Calculated properties

Crystal & System & Functional & Remark & Lower limit of log10 of the uptake rate on Mo(110) over that on H-terminated SiC (400 °C) & Lower limit of log10 of the uptake rate on Mo(110) over that on H-terminated SiC (550 °C) & Upper limit of log10 of the uptake rate on Mo(110) over that on H-terminated SiC (400 °C) & Upper limit of log10 of the uptake rate on Mo(110) over that on H-terminated SiC (550 °C) \\
\hline
bare Mo(110) versus 4H-SiC(0001), with one H on each top Si atom & initial uptake of MoO2Cl2 with no inhibitor, precursor at 10 Pa & transition-state theory on rev-vdW-DF2//r²SCAN+rVV10 (no better than guessing on published processes) & this method missed its lab check on sticking probabilities; first steps on ideal surfaces, not a film's selectivity; the limits are for a further step that takes 1 s or no time; this approach missed its lab check on selectivity; uptake on Mo(110) may be too high & 11.6 & 10.3 & 13.5 & 14.1 \\